With r²SCAN+rVV10, we obtain for Ca2ThI6 in P3m1 a ΔHf of -1.61 eV atom⁻¹.
Calculations on ThPtAsN in P4/nmm with DFT (r2SCAN) yield a ΔHf of -1.14 eV atom⁻¹.
With DFT-PBE, we obtain for ditantalum silicide in I4/mcm (spin polarization neglected) a ΔHf of -0.56 eV atom⁻¹. When Ta2Si (I4/mcm) is measured, the formation enthalpy is -30 kcal/mol, or -0.434 eV/atom (298 K).
With DFT (r2SCAN), we obtain for Mg3SiO4F2 norbergite a ΔHf of -3.32 eV atom⁻¹.
With DFT (r2SCAN), we obtain for FeBe2H6 in P-31m a ΔHf of 0.19 eV atom⁻¹.
With r²SCAN+U, we obtain for GdU2O6 in Imm2 a ΔHf of -3.71 eV atom⁻¹.
With DFT (r2SCAN), we obtain for scandium(III) oxide in R-3c a ΔHf of -3.82 eV atom⁻¹. When Sc2O3 (Ia-3) is measured, the formation enthalpy is -455.4 kcal/mol (298 K).
Calculations on KPtCrF6 in F-43m with r²SCAN+U yield a ΔHf of -2.33 eV atom⁻¹.